First-principles data

LaNi6Ge4 (P-6m2) / r²SCAN / electric field gradient Vzz at La: -3.67 ×10²¹ V/m² / asymmetry parameter of the electric field gradient at La: 0.00 / magnitude of CQ(La): 18.3 MHz / highest La NQR frequency: 3.91 MHz
La8ZnIn2 (C2/m) / r²SCAN / electric field gradient Vzz at Zn: -0.96 ×10²¹ V/m² / asymmetry parameter of the electric field gradient at Zn: 0.62 / magnitude of CQ(Zn): 2.85 MHz / highest Zn NQR frequency: 0.802 MHz / electric field gradient Vzz at In: -5.73 ×10²¹ V/m² / asymmetry parameter of the electric field gradient at In: 0.68
LaRhAg (Pmma) / r²SCAN / electric field gradient Vzz at Ag: -10.6 ×10²¹ V/m² / asymmetry parameter of the electric field gradient at Ag: 0.91
RbNa2Np2O7 (P-1) / r²SCAN+U / electric field gradient Vzz at Rb: -1.67 ×10²¹ V/m² / asymmetry parameter of the electric field gradient at Rb: 0.08 / magnitude of CQ(Rb): 5.39 MHz / highest Rb NQR frequency: 2.70 MHz
LiAgUCl6 (P-31c) / r²SCAN+U / electric field gradient Vzz at Li: -0.015 ×10²¹ V/m² / asymmetry parameter of the electric field gradient at Li: 0.00 / magnitude of CQ(Li): 0.015 MHz / highest Li NQR frequency: 0.007 MHz / electric field gradient Vzz at Ag: -0.28 ×10²¹ V/m² / asymmetry parameter of the electric field gradient at Ag: 0.00
Gd2WO6 (P212121) / r²SCAN / electric field gradient Vzz at W: 14.3 ×10²¹ V/m² / asymmetry parameter of the electric field gradient at W: 0.63
Y2Ag3SnS6 (C2/m) / r²SCAN / electric field gradient Vzz at Y: 2.58 ×10²¹ V/m² / asymmetry parameter of the electric field gradient at Y: 0.01 / electric field gradient Vzz at Sn: 1.56 ×10²¹ V/m² / asymmetry parameter of the electric field gradient at Sn: 0.17
BaPtP (P-6m2) / r²SCAN / electric field gradient Vzz at Ba: -13.1 ×10²¹ V/m² / asymmetry parameter of the electric field gradient at Ba: 0.00 / magnitude of CQ(Ba): 74.9 MHz / highest Ba NQR frequency: 37.5 MHz / electric field gradient Vzz at P: -5.30 ×10²¹ V/m² / asymmetry parameter of the electric field gradient at P: 0.00
Cu2NbGe (P4/mmm) / r²SCAN / electric field gradient Vzz at Cu: -3.67 ×10²¹ V/m² / asymmetry parameter of the electric field gradient at Cu: 0.57 / magnitude of CQ(Cu): 19.5 MHz / highest Cu NQR frequency: 10.3 MHz / electric field gradient Vzz at Nb: -4.11 ×10²¹ V/m² / asymmetry parameter of the electric field gradient at Nb: 0.00
Ca6P2NS (P21/c) / r²SCAN / electric field gradient Vzz at P: -1.88 ×10²¹ V/m² / asymmetry parameter of the electric field gradient at P: 0.51 / electric field gradient Vzz at N: -1.46 ×10²¹ V/m² / asymmetry parameter of the electric field gradient at N: 0.85 / magnitude of CQ(N): 0.722 MHz / highest N NQR frequency: 0.695 MHz
Sc4AgGaAl2 (R-3m) / r²SCAN / electric field gradient Vzz at Al: 0.22 ×10²¹ V/m² / asymmetry parameter of the electric field gradient at Al: 0.00 / magnitude of CQ(Al): 0.796 MHz / highest Al NQR frequency: 0.239 MHz
Rb2BeMnS4 (Fddd) / r²SCAN+rVV10 / electric field gradient Vzz at Rb: 2.90 ×10²¹ V/m² / asymmetry parameter of the electric field gradient at Rb: 0.14 / magnitude of CQ(Rb): 9.37 MHz / highest Rb NQR frequency: 4.70 MHz / electric field gradient Vzz at Be: 0.013 ×10²¹ V/m² / asymmetry parameter of the electric field gradient at Be: 0.36
BaPbF6 (R-3m) / r²SCAN / electric field gradient Vzz at F: 12.9 ×10²¹ V/m² / asymmetry parameter of the electric field gradient at F: 0.29
BaGd2Se4 (Pnma) / r²SCAN+rVV10 / electric field gradient Vzz at Ba: 1.97 ×10²¹ V/m² / asymmetry parameter of the electric field gradient at Ba: 0.83 / magnitude of CQ(Ba): 11.2 MHz / highest Ba NQR frequency: 6.23 MHz
C14H10CdN12S2 (C2/c) / r²SCAN+rVV10 / electric field gradient Vzz at Cd: -3.06 ×10²¹ V/m² / asymmetry parameter of the electric field gradient at Cd: 0.88 / electric field gradient Vzz at S: 20.9 ×10²¹ V/m² / asymmetry parameter of the electric field gradient at S: 0.22 / magnitude of CQ(S): 35.1 MHz / highest S NQR frequency: 17.7 MHz
Zn2SnCl6 (C2/c) / r²SCAN+rVV10 / electric field gradient Vzz at Zn: 0.70 ×10²¹ V/m² / asymmetry parameter of the electric field gradient at Zn: 0.68 / magnitude of CQ(Zn): 2.07 MHz / highest Zn NQR frequency: 0.578 MHz / electric field gradient Vzz at Sn: -6.94 ×10²¹ V/m² / asymmetry parameter of the electric field gradient at Sn: 0.54
Rb6H2I3Br (C2/m) / r²SCAN+rVV10 / electric field gradient Vzz at H: -0.016 ×10²¹ V/m² / asymmetry parameter of the electric field gradient at H: 0.44 / magnitude of CQ(H): 0.0011 MHz / highest H NQR frequency: 0.0009 MHz / electric field gradient Vzz at Br: -3.21 ×10²¹ V/m² / asymmetry parameter of the electric field gradient at Br: 0.03
C12H12Cl4N2O2Pu (P-1) / r²SCAN+rVV10 / electric field gradient Vzz at N: 1.74 ×10²¹ V/m² / asymmetry parameter of the electric field gradient at N: 0.78 / magnitude of CQ(N): 0.861 MHz / highest N NQR frequency: 0.814 MHz / electric field gradient Vzz at O: 2.31 ×10²¹ V/m² / asymmetry parameter of the electric field gradient at O: 0.02
CaCu2(P2O7)2 (P-1) / r²SCAN / electric field gradient Vzz at Ca: -5.11 ×10²¹ V/m² / asymmetry parameter of the electric field gradient at Ca: 0.25 / magnitude of CQ(Ca): 5.04 MHz / highest Ca NQR frequency: 1.07 MHz
Pd3AuSn (Cmcm) / r²SCAN / electric field gradient Vzz at Sn: -10.4 ×10²¹ V/m² / asymmetry parameter of the electric field gradient at Sn: 0.61
BaICl (Pnma) / r²SCAN+rVV10 / electric field gradient Vzz at Ba: 2.20 ×10²¹ V/m² / asymmetry parameter of the electric field gradient at Ba: 0.45 / magnitude of CQ(Ba): 12.5 MHz / highest Ba NQR frequency: 6.47 MHz / electric field gradient Vzz at I: -7.10 ×10²¹ V/m² / asymmetry parameter of the electric field gradient at I: 0.01
LuRuGa2 (P21/m) / r²SCAN / electric field gradient Vzz at Lu: -14.7 ×10²¹ V/m² / asymmetry parameter of the electric field gradient at Lu: 0.76 / magnitude of CQ(Lu): 1241 MHz / highest Lu NQR frequency: 249 MHz / electric field gradient Vzz at Ru: -4.64 ×10²¹ V/m² / asymmetry parameter of the electric field gradient at Ru: 0.23
Tl3Pu2SnTe6 (C2/m) / r²SCAN+rVV10 / electric field gradient Vzz at Sn: -2.73 ×10²¹ V/m² / asymmetry parameter of the electric field gradient at Sn: 0.30
Pb3Cd3(BO3)4 (P63/m) / r²SCAN / electric field gradient Vzz at Pb: -22.6 ×10²¹ V/m² / asymmetry parameter of the electric field gradient at Pb: 0.39 / electric field gradient Vzz at Cd: 12.6 ×10²¹ V/m² / asymmetry parameter of the electric field gradient at Cd: 0.50
PuICl6 (C2/m) / r²SCAN+rVV10 / electric field gradient Vzz at I: 185 ×10²¹ V/m² / asymmetry parameter of the electric field gradient at I: 0.05 / magnitude of CQ(I): 3072 MHz / highest I NQR frequency: 921 MHz
Sc2RuZnC (P4/mmm) / r²SCAN / electric field gradient Vzz at C: -2.60 ×10²¹ V/m² / asymmetry parameter of the electric field gradient at C: 0.00
C8H5CuN2O2 (P21/c) / r²SCAN+rVV10 / electric field gradient Vzz at Cu: 10.9 ×10²¹ V/m² / asymmetry parameter of the electric field gradient at Cu: 0.55 / magnitude of CQ(Cu): 58.2 MHz / highest Cu NQR frequency: 30.5 MHz
NaLiTe (Pnma) / r²SCAN+rVV10 / electric field gradient Vzz at Na: 0.28 ×10²¹ V/m² / asymmetry parameter of the electric field gradient at Na: 0.13 / magnitude of CQ(Na): 0.714 MHz / highest Na NQR frequency: 0.358 MHz / electric field gradient Vzz at Li: 0.012 ×10²¹ V/m² / asymmetry parameter of the electric field gradient at Li: 0.48
BaSrAs4 (Pm) / r²SCAN+rVV10 / electric field gradient Vzz at Ba: 4.44 ×10²¹ V/m² / asymmetry parameter of the electric field gradient at Ba: 0.69 / magnitude of CQ(Ba): 25.3 MHz / highest Ba NQR frequency: 13.6 MHz / electric field gradient Vzz at Sr: -1.45 ×10²¹ V/m² / asymmetry parameter of the electric field gradient at Sr: 0.87
Zr3Ti3CoAs2 (P-62m) / r²SCAN / electric field gradient Vzz at Zr: -4.67 ×10²¹ V/m² / asymmetry parameter of the electric field gradient at Zr: 0.74 / magnitude of CQ(Zr): 19.9 MHz / highest Zr NQR frequency: 5.50 MHz / electric field gradient Vzz at Ti: -1.82 ×10²¹ V/m² / asymmetry parameter of the electric field gradient at Ti: 0.87
Cs2NpI2Br4 (I4/mmm) / r²SCAN+U / electric field gradient Vzz at Cs: 1.15 ×10²¹ V/m² / asymmetry parameter of the electric field gradient at Cs: 0.00 / magnitude of CQ(Cs): 0.095 MHz / highest Cs NQR frequency: 0.020 MHz / electric field gradient Vzz at I: 14.1 ×10²¹ V/m² / asymmetry parameter of the electric field gradient at I: 0.00
Rb2Li2US4 (C2/m) / r²SCAN+rVV10 / electric field gradient Vzz at Rb: -2.47 ×10²¹ V/m² / asymmetry parameter of the electric field gradient at Rb: 0.11 / magnitude of CQ(Rb): 7.99 MHz / highest Rb NQR frequency: 4.00 MHz / electric field gradient Vzz at Li: -0.044 ×10²¹ V/m² / asymmetry parameter of the electric field gradient at Li: 0.76